As measured, NiWO4 (P2/c) has a formation enthalpy of -1.9492 eV/atom (298 K). With r²SCAN+U, we obtain for the nickel tungsten oxide NiWO4 [P-421m] an enthalpy of formation of -1.9 eV/atom.
Calculations on the lithium nickel nitride Li2NiN [P6/mmm] (double counting: fixed, kelvin: 600) with PBEsol+DMFT at 600 K with a fixed double counting yield a proportion of states on the magnetic ions at the poorer edge of the DMFT band gap, defined as 0 if the gap is absent or set by a broad band of 0.0 %.
With DFT (r2SCAN), we obtain for Cu3Mn3O8 [R-3m] a crystallographic density D_x of 5.72 g cm⁻³ and an atomisation energy per atom of 4.66 eV/atom.
Calculations on (H3P2O2Cl3)(HCl)2 [P1] with r²SCAN+D3 yield an average volume per atom of 19 Å3/atom.
Calculations on the barium molybdenum oxide BaMoO3 [P4/mbm] with r²SCAN+U yield a current spin polarization along the optimal direction of 0.0 %, a maximum altermagnetic spin splitting of 0.00 eV, an average altermagnetic (AM) splitting of opposite-spin bands of 0.000 eV and an energy of the lowest non-altermagnetic order relative to the lowest altermagnetic order of -131.6 meV per magnetic atom.
Calculations on KInAt4 [I222] with DFT (r2SCAN) yield a net spin moment of 0.0 Bohr magnetons per atom.
With DFT (r2SCAN), we obtain for the rubidium manganese antimonide RbMnSb2 [P4/nmm] a maximum local magnetic moment of 4.08 μ_B, a net magnetization of 0.00 T, a magnitude of the spin polarization at the Fermi level of 0.0 % and an energy gain of the FM state over the most stable alternative spin configuration of -138.6 meV per magnetic atom.
With hybrid DFT (HSE06), we obtain for AuAlO2 [R-3m] a calculated band-gap energy of 1.8 eV.
Calculations on NaZrSb [P4/nmm] with DFT (r2SCAN) yield an average volume per atom of 28 Å3/atom.
Calculations on Al2Ge2O5(OH)4 [P1] with r²SCAN+rVV10 yield a crystallographic density D_x of 3.36 g cm⁻³, a ΔE vs. competing phases of 50 meV/atom and an atomisation energy per atom of 4.99 eV/atom.
Calculations on the potassium calcium zirconium selenide K2CaZrSe4 [C2/m] with r²SCAN+rVV10 yield a net spin moment of 0.0 Bohr magnetons per atom.
Calculations on MnPtSe3 [R-3] with r²SCAN+rVV10 yield a maximum local magnetic moment of 4.18 μ_B, a net magnetization of 0.00 T and an energy gain of the FM state over the most stable alternative spin configuration of -79 meV per magnetic atom.